{"formula": "ClKO3", "case": "slab cut parallel to the (010) plane, approximately 8 Å thick, with Se on the outermost O sites", "xc": "LDA", "ionisation energy [eV]": 5.96}
{"formula": "Ga4N3P", "sg": "#215", "case": "Se-for-N substitution (SeN), on 1 of 12 sublattice sites", "xc": "r²SCAN", "a-axis length [Å]": 4.820, "average distance from the impurity site to the 4 nearest atoms [Å]": 2.441, "relative change in mean atomic volume [%]": 4.727}
{"formula": "α-cristobalite O2Si", "xc": "HSE06", "calculated energy gap [eV]": 7.36, "expt.": "O2Si (quartz, P3121): band gap 9.0 eV (approximate)"}
{"formula": "Ga2AlN3 (gallium aluminum nitride)", "sg": "#8", "case": "neutral missing N atom (VN) (site 6 of 6), 36-site supercell, all Δμ = 0 relative to the elemental phases", "xc": "PBE", "E_f [eV]": 4.57}
{"formula": "S3Se2Zn5", "sg": "#160", "case": "(11-20) slab, film 5.8 angstroms in thickness", "xc": "PBE+D3", "EA [eV]": 3.25}
{"formula": "RuNiGe4 (ruthenium nickel germanide)", "sg": "#166", "xc": "PBEsol", "cell volume per atom [Å^3/atom]": 15.9}
{"formula": "orthorhombic B2Ru", "case": "(100) slab, film 5.7 angstroms in thickness", "xc": "PBEsol", "work function [eV]": 5.14}
{"formula": "Mg3N8Si4Zn", "sg": "#1", "xc": "PBE", "cell volume per atom [Å^3/atom]": 10.8}
{"formula": "Ca2Ti2MnO8", "sg": "C2/m", "case": "(110) surface, 15.6 Å film", "xc": "PBEsol", "⟨dNN⟩ [Å]": 1.927, "height difference between the highest and lowest nuclei in the film [Å]": 14.32, "minimum nearest-neighbour distance [Å]": 1.728}
{"formula": "PtNiGe2 (platinum nickel germanide)", "sg": "#11", "case": "(010) slab, film 5.4 angstroms in thickness", "xc": "PBEsol", "DOS near EF (about ±0.2 eV) [states/eV per atom]": 0.542}
{"formula": "InP", "sg": "P4/nmm", "case": "sheet, 1 layer", "xc": "MACE-MPA-0 (machine-learned potential)", "remark": "doubtful: it includes the strain energy of another functional's geometry", "energy of cleavage [J/m2]": -0.16}
{"formula": "Heusler Co2FeGe", "case": "neutral missing Ge atom (VGe), 32-site supercell, all Δμ = 0 relative to the elemental phases", "xc": "SCAN", "remark": "doubtful: it includes the strain energy of another functional's geometry", "E_f [eV]": 2.74}
{"formula": "Cd5HgS6", "sg": "Cm", "case": "(010) surface, 12.6 Å film", "xc": "LDA", "ionisation energy [eV]": 5.92}
{"formula": "Au-Ag compound AuAg", "sg": "#187", "case": "neutral Au on the Ag site (AuAg), 36-atom supercell", "xc": "PBEsol", "remark": "doubtful", "DOS near EF (about ±0.4 eV) [states/eV per atom]": 0.311}
{"formula": "Al6P5N", "sg": "P31m", "case": "neutral Al vacancy (site 3 of 3), 36-atom cell", "xc": "PBE+D3(BJ)", "calculated largest energy gap near the Fermi level [eV]": 0.382, "calculated E_gap (HOMO-LUMO) [eV]": 0.000}
{"formula": "Ga6S3SeTe2", "case": "two-dimensional (2D) nanosheet", "xc": "PBEsol", "remark": "doubtful", "EA [eV]": 4.35}